{"compound": "HfC", "space_group": "Fm-3m, cubic", "system": "chlorine interstitial defect (Cl_i), another low-energy configuration, substitutional Cl on the C sublattice with the ejected C left off-lattice, Cl with 6 Hf and 6 C neighbors and 0.04 Å from the closest C site of the perfect crystal", "method": "r2SCAN", "lowest of the three local vibrational mode energies of Cl (host atoms fixed) [meV]": 40, "second-lowest of the three local vibrational mode energies of Cl (host atoms fixed) [meV]": 42, "vibrational quantum hν of Cl in a rigid host (stiffest of three modes) [meV]": 42}